Within r2SCAN, LiNi2Cu3 in R-3m (remark: the magnetic order is undecided) is found to have a largest site-resolved magnetic moment of 0.35 μB, a magnetization of 0.00 T, a spin polarization ratio at the Fermi energy (absolute value) of 0.00 % and a lowest energy among non-FM spin configurations, referenced to FM of -2 meV per magnetic atom. BrSeTi in P21/m was studied in r²SCAN+rVV10, where its largest site-resolved magnetic moment equals 0.72 μB, its magnetization equals 0.00 T, its spin polarization ratio at the Fermi energy (absolute value) equals 0.00 % and its lowest energy among non-FM spin configurations, referenced to FM equals -25 meV per magnetic atom. Fe5CoGe6 (iron cobalt germanide) in P2/m was studied in r2SCAN, where its largest site-resolved magnetic moment equals 2.39 μB, its magnetization equals 0.00 T, its spin polarization ratio at the Fermi energy (absolute value) equals 0.00 % and its lowest energy among non-FM spin configurations, referenced to FM equals -29 meV per magnetic atom. Ca3Fe12HgO48Ti16 in R3 was studied in r²SCAN+U (remark: the magnetic order is undecided), where its largest site-resolved magnetic moment equals 3.43 μB, its magnetization equals 0.67 T and its lowest energy among non-FM spin configurations, referenced to FM equals 0.0 meV per magnetic atom.